Calculated properties

Ge1 O6 Si2 (C222), +3.6% biaxial strain parallel to (100) by DFT (r2SCAN) → energy relative to the unstrained structure 21.18 meV per atom, mean in-plane normal stress in the tension-positive convention 6.526 GPa
Mn1 Te2 Zn1 (R$\bar{3}$m) by DFT (PBEsol) → lattice constant a 3.891 Å, unit-cell edge length c 20.24 Å, density ρ 7.048 g/cm³, average nearest-neighbour interatomic distance 2.782 Å, smallest first-neighbour distance of manganese 2.754 Å, maximum distance from Mn to its first-shell neighbors 2.754 Å
Ag2 Pt1 Sn1 (F$\bar{4}$3m) by DFT (PBEsol) → E$_{f}$ -0.15 eV/atom
In1 Mn3 Sb1 Ti3 (Amm2), (001) biaxial strain, ε$_{∥}$ = +2.4%, ε$_{⊥}$ = 0 by DFT (PBEsol) (remark: doubtful) → average nearest-neighbour interatomic distance 2.540 Å, smallest first-neighbour distance of titanium 2.414 Å, maximum distance from Ti to its first-shell neighbors 3.182 Å